Calculated properties

| Compound | Space group | System | Theory | Remark | Result |
|---|---|---|---|---|---|
| ordered Rb0.8K0.2H | No. 166 | (11-20)-oriented surface, 8.3 Å thin film | HSE06 | - | distance between the film's outermost nuclei 6.234 Å; shortest distance between two atoms 2.680 Å |
| Rb2PdH4 | I4/mmm | (100) surface, 12.0 Å film | HSE06 | - | distance between the film's outermost nuclei 11.14 Å; shortest distance between two atoms 1.627 Å |
| CoCeGeH | No. 129 | (100)-oriented surface, 9.9 Å thin film | r²SCAN | - | distance between the film's outermost nuclei 8.240 Å; shortest distance between two atoms 2.278 Å |
| SrHOBr | No. 12 | (010)-oriented surface, 8.5 Å thin film | HSE06 | - | distance between the film's outermost nuclei 7.316 Å; shortest distance between two atoms 0.955 Å |
| RbHS | No. 160 | (11-20)-oriented surface, 15.5 Å thin film | HSE06 | - | distance between the film's outermost nuclei 14.13 Å; shortest distance between two atoms 1.344 Å |
| CsHIF7 | P-1 | (010) surface, 15.5 Å film | r²SCAN | - | distance between the film's outermost nuclei 14.66 Å; shortest distance between two atoms 1.003 Å |
| IrPbNaH6 | No. 216 | (110)-oriented surface, 10.4 Å thin film | HSE06 | - | distance between the film's outermost nuclei 9.936 Å; shortest distance between two atoms 1.641 Å |
| RbSiH3 | No. 11 | (110)-oriented surface, 14.0 Å thin film | r²SCAN | - | distance between the film's outermost nuclei 12.75 Å; shortest distance between two atoms 1.532 Å |
| Nb2Ti5 | No. 15 | (001)-oriented surface, 5.4 Å thin film | r²SCAN | doubtful: the cells may differ in a second way, such as a distortion that only some of them made, so their differences needn't come from the stated change | distance between the film's outermost nuclei 4.601 Å |
| FeRuTiGe | No. 216 | (110)-oriented surface, 10.4 Å thin film | r²SCAN | - | distance between the film's outermost nuclei 8.545 Å |
| LiAuH2 | R-3m | (11-20) surface, 11.0 Å film | HSE06 | - | distance between the film's outermost nuclei 9.883 Å; shortest distance between two atoms 1.644 Å |
| MoSi2-type Au2Al | I4/mmm | (101) surface, 15.6 Å film | r²SCAN | doubtful | distance between the film's outermost nuclei 14.21 Å |
| laurionite-type BaHOCl | - | (010)-oriented surface, 9.5 Å thin film | r²SCAN | - | distance between the film's outermost nuclei 8.476 Å; shortest distance between two atoms 0.969 Å |
| SrHN | I4mm | (110) surface, 13.2 Å film | HSE06 | - | distance between the film's outermost nuclei 12.51 Å; shortest distance between two atoms 1.029 Å |
| LuHOSe | No. 11 | (010)-oriented surface, 5.8 Å thin film | HSE06 | - | distance between the film's outermost nuclei 5.256 Å; shortest distance between two atoms 0.963 Å |
| HgLi2HF6 | No. 12 | (100)-oriented surface, 5.6 Å thin film | r²SCAN | - | distance between the film's outermost nuclei 4.336 Å; shortest distance between two atoms 1.040 Å |
| Nd2LiO3H | No. 71 | (010)-oriented surface, 3.6 Å thin film | PBEsol | - | distance between the film's outermost nuclei 2.668 Å; shortest distance between two atoms 1.725 Å |
| In3Ag2Au5 | No. 15 | (001)-oriented surface, 5.2 Å thin film | r²SCAN | - | distance between the film's outermost nuclei 4.017 Å |
| Ga4Zn3Mg2 | No. 69 | (110)-oriented surface, 6.6 Å thin film | r²SCAN | doubtful: the cells may differ in a second way, such as a distortion that only some of them made, so their differences needn't come from the stated change | distance between the film's outermost nuclei 5.533 Å |
| NaCa3Bi2H | Immm | (100) surface, 9.2 Å film | r²SCAN | - | distance between the film's outermost nuclei 8.265 Å; shortest distance between two atoms 2.183 Å |
| Pd3RhAs8 | No. 148 | (0001)-oriented surface, 6.9 Å thin film | r²SCAN | doubtful: the cells may differ in a second way, such as a distortion that only some of them made, so their differences needn't come from the stated change | distance between the film's outermost nuclei 6.227 Å; shortest distance between two atoms 2.433 Å |
| Fe4Ni5 | Immm | (010) surface, 13.2 Å film | PBEsol | doubtful: a label or description may not fit the structure that was computed | distance between the film's outermost nuclei 12.00 Å |
| HPbOI | No. 62 | (010)-oriented surface, 10.4 Å thin film | HSE06 | - | distance between the film's outermost nuclei 9.926 Å; shortest distance between two atoms 0.961 Å |
| FeCoNi3 | I4mm | (100) surface, 4.9 Å film | r²SCAN | doubtful: the cells may differ in a second way, such as a distortion that only some of them made, so their differences needn't come from the stated change | distance between the film's outermost nuclei 3.925 Å |